DFT results

[MoCl(OH)3(H2O)2]⁰(aq) (octahedral, triplet) was studied in B3LYP-D4/C-PCM with 12 explicit outer waters, where its average Mo–Cl bond length equals 2.420 Å, its average Mo–O distance to the hydroxo ligands equals 1.955 Å, its average Mo–OH₂ bond length equals 2.200 Å, its hydrogen-bond number NHB (donor: solute, acceptor: outer waters) equals 5 and its no. of H-bonds accepted from outer H₂O equals 5.

[MoCl4(H2O)2]⁰(aq) (octahedral, triplet) was studied in B3LYP-D4/C-PCM with 12 explicit outer waters, where its average Mo–Cl bond length equals 2.383 Å, its average Mo–OH₂ bond length equals 2.083 Å, its hydrogen-bond number NHB (donor: solute, acceptor: outer waters) equals 4 and its no. of H-bonds accepted from outer H₂O equals 2.